Calculated properties

Task: estimate the DFT (r2SCAN) result for the Nb_Si defect in silicon (in its lowest form at each charge).
Answer: lowest principal value of the elastic dipole (positive if it expands the crystal) (charge 0) 5.0 eV, middle principal value of the elastic dipole (positive if it expands the crystal) (charge 0) 5.0 eV and highest principal value of the elastic dipole (positive if it expands the crystal) (charge 0) 8.1 eV

Q: What does PBEsol on r2SCAN+rVV10 geometries give for w-Zn0.750Ca0.250O with a 180° domain wall on (11-20) (the armchair inversion boundary, one random arrangement of 240 sites) (remark: not checked against measurements)?
A: The wall energy is 144 mJ/m² and the mean barrier for the wall to move one step, held flat is 81 mJ/m².

Q: What does DFT (r2SCAN) give for S at the Ir(111)/α-quartz SiO2(0001) coincidence interface with O-terminated SiO2 (one solute atom per 0.83 nm², matched at 13:4 surface cells, rotated by 13.9°, SiO2 strained by -0.4% and -0.4%) (remark: not checked against measurements; an idealized interface, with no sites tried inside the SiO2; the partner has distorted; the fracture surfaces are metastable; the bare oxygen-rich face may have a lower form)?
A: The free-surface segregation energy from a substitutional site in bulk Ir (negative if bound) (solute on the Ir fracture surface) is -5.05 eV.

Q: What does DFT (r2SCAN) give for Sn interstitial in a-Si3N4 (Fermi level at mid-gap) (remark: not checked against measurements; a learned potential made the glass; no lower charge was tried; the guest binds to a flaw of the glass in some cells)?
A: The most stable charge state is 0.00 e.

Task: estimate the RPBE on rescaled r2SCAN geometries result for the V_Zr–Cl complex in zirconium mononitride (Fm-3m) (Cl next to 6 N and 4 Zr, including the vacancy's formation, Cl taken from Cl2 gas, removed Zr referred to the pure element) (remark: not checked against measurements).
Answer: solution energy (without zero-point energy) 5.83 eV and solution energy (with zero-point energy from r2SCAN) 5.87 eV

Q: What does ωB97M(2)//PBE0-D3(BJ) give for the gas-phase reaction TiCl4 + NH3 → TiCl3(NH2) + HCl (remark: not checked against measurements)?
A: The reaction enthalpy at 298 K is 63.1 kJ/mol.

Task: estimate the hybrid DFT (HSE06) result for wurtzite-structure ZnO containing 4.17 at.% sodium and 4.17 at.% indium relative to total cations (stress-free, one quasi-random Zn44Na2In2O48 cell) (remark: the same calculation in r2SCAN+rVV10 missed its lab check).
Answer: optical permittivity perpendicular to c 3.71 and optical permittivity along c 3.76

Task: estimate the PBE0-D3(BJ)//ωB97X-D3(BJ) result for gaseous Bi(SH) (name: (sulfanyl)bismuth) (remark: the singlet is spin-contaminated, so the true gap is probably about twice this).
Answer: electronic energy of the singlet relative to the triplet 0.25 eV

Q: What does rev-vdW-DF2 give for a CH3CH(CH2)CH3 adlayer on the Al-terminated γ-TiAl(110) surface (1.37 nm² cell) (remark: the surface itself rearranges)?
A: The work function (3.7 per nm²) is 4.20 eV, the mean Bader charge per adsorbate (3.7 per nm²) is -0.77 e, the work function (4.4 per nm²) is 3.84 eV, the mean Bader charge per adsorbate (4.4 per nm²) is -0.80 e, the work function (5.1 per nm²) is 3.88 eV and the mean Bader charge per adsorbate (5.1 per nm²) is -0.79 e.

Q: What does HSE06 on r2SCAN geometries give for an In atom (neighbours O at 2.04, 2.06, 2.12, 2.19 and 2.32 Å; nearest metal In at 3.26 Å; 6.12 Å from the defect) at an O vacancy holding one H (charge 0; as H on metal; the missing O was bonded to 2 In and 2 Ga; nearest metals Ga at 2.0 Å, In at 2.3 Å, Ga at 2.4 Å, In at 2.4 Å and Ga at 3.4 Å) in amorphous indium gallium oxide with an atomic In:Ga ratio of 3:1 (remark: not checked against measurements; a learned potential made the glass; it may ionize in a larger cell; this method's Ga and In couplings were 30 to 70% too small in two measured radicals; the isotropic part lacks core polarization; this form is never the stable one in HSE06)?
A: The isotropic ¹¹⁵In hyperfine coupling is 103 MHz, the principal ¹¹⁵In hyperfine value (smallest in size) is 99.0 MHz, the principal ¹¹⁵In hyperfine value (middle in size) is 100 MHz and the principal ¹¹⁵In hyperfine value (largest in size) is 109 MHz.

Task: estimate the rev-vdW-DF2//r2SCAN+rVV10 result for the reaction Al(SCH3)2* + F* → AlF(SCH3)2(g) at the added Al atom (originally bonded to 5 F) on α-AlF3(01-12) with one added AlF3 unit (1.92 nm² cell) (remark: not checked against measurements).
Answer: desorption energy of the etch product 3.30 eV

Q: What does PBE0-D3(BJ) give for the gas-phase reaction [Zn(NEt2)2]2 → 2 Zn(NEt2)2 (remark: not checked against measurements)?
A: The dissociation enthalpy at 298 K is 137.4 kJ/mol and the reaction entropy at 298 K and 1 bar is 216 J/(mol K).